When TiPt3Se4Te4 (P3m1) is calculated with LDA, the density of states within about 0.4 eV of the Fermi level is 0.359 states/eV per atom.
When TiMo3Ge8 (Pm) (under uniaxial strain of -3% in the [100] direction, other dimensions fixed) is calculated with GGA-PBE, the density of states within about 0.4 eV of the Fermi level is 0.359 states/eV per atom.
We ran LDA on AlB5P6 (Amm2) (at p = 1 GPa) and found that its density of states within about 0.4 eV of the Fermi level is 0.076 states/eV per atom.
We ran rev-vdW-DF2 on Ge3Ta5C5Sn3 (P3m1) (at p = 4 GPa) and found that its density of states within about 0.4 eV of the Fermi level is 0.527 states/eV per atom.
When Au5Pd3Sn8 (P-3m1) is calculated with r²SCAN, the density of states within about 0.4 eV of the Fermi level is 0.347 states/eV per atom.
When HfZrMo4N6 (P312) (+1% biaxial strain in the (0001) plane, other dimensions held) is calculated with GGA-PBEsol, the density of states within about 0.4 eV of the Fermi level is 0.321 states/eV per atom, the energy relative to the unstrained cell is 4.687 meV/atom and the mean in-plane stress, positive in tension is 7.016 GPa.
We ran rev-vdW-DF2 on Nb2WMoSe8 (Pmm2) (+1% biaxial strain in the (010) plane, other dimensions held) and found that its density of states within about 0.4 eV of the Fermi level is 0.564 states/eV per atom, its energy relative to the unstrained cell is 2.656 meV/atom and its mean in-plane stress, positive in tension is 1.929 GPa.
We ran optB88-vdW on TiMo2PtS8 (P3m1) and found that its density of states within about 0.4 eV of the Fermi level is 0.313 states/eV per atom.